formula, system, functional, remark, electron affinity [eV]
Sb₂SeTe₂, "sheet, under an in-plane biaxial strain of +2.4%", LDA, doubtful, 4.73
bismuth(III) iodide, sheet, PBE, -, 4.03
gallium monoselenide, "sheet, uniaxial strain of +0.8% parallel to the shortest primitive vector", PBEsol, -, 3.84
ordered Cd₀.₇₅Zn₀.₂₅Cl₂, sheet, LDA, -, 3.90
tungsten(IV) selenide, sheet, optB88-vdW, -, 3.75
WTiMoS₆, "sheet, in-plane uniaxial ε = +1%, ⊥ shortest lattice translation", optB86b-vdW, -, 5.99
MoSSe, "sheet, under an in-plane biaxial strain of -1%", HSE06@PBE, doubtful, 3.23
moly disulfide, "sheet, in-plane uniaxial ε = +0.8%, ⊥ shortest lattice translation", HSE06, -, 4.25
SnPtSe₄, "sheet, under an in-plane biaxial strain of +1%", PBEsol, -, 4.66
H4MgCdO4, "sheet, +2% biaxial strain in its plane", PBEsol, -, 1.66
indium(II) sulfide, sheet, PBEsol, -, 4.53
Mo2S3Se, sheet, PBEsol+SOC, doubtful, 3.84
SnSSe, sheet, MS2, doubtful, 4.90
ordered W₀.₅Mo₀.₅Se₂, sheet, PBEsol, -, 3.70
diantimony trisulfide, "sheet, under an in-plane biaxial strain of +1.6%", revPBE+D3(BJ), -, 4.52
ordered Mo₀.₂₅W₀.₇₅S₀.₅Se₁.₅, "sheet, under an in-plane biaxial strain of +1%", r2SCAN+rVV10, doubtful, 4.16
WMoSe3S, sheet, PBE+SOC, doubtful, 3.96
ordered Bi₂Se₀.₅Te₂.₅, "sheet, uniaxial strain of +2% parallel to the shortest primitive vector", PBE, doubtful, 4.81
AsSbSTe₂, "sheet, under an in-plane biaxial strain of +0.8%", LDA, doubtful, 5.21
stannous iodide, sheet, PBE, -, 3.97
zinc(II) chloride, sheet, PBE, -, 3.40
PtPdSe2S2, "sheet, +1.5% uniaxial strain along a shortest lattice vector, other dimensions held", r2SCAN, doubtful, 4.54
germanium(II) sulfide, "sheet, under an in-plane biaxial strain of +1.2%", PBE0@PBE, -, 2.74
GeSc₂Te₄, sheet, HSE06, -, 4.16